{"compound": "Al3GaP2As2", "space_group": "Fmm2", "method": "HSE06", "remark": "doubtful: it includes the strain energy of another functional's geometry", "mixing enthalpy with respect to P4̄m2 Al₂PAs and P4̄m2 Ga₂PAs [meV atom⁻¹]": 1.950}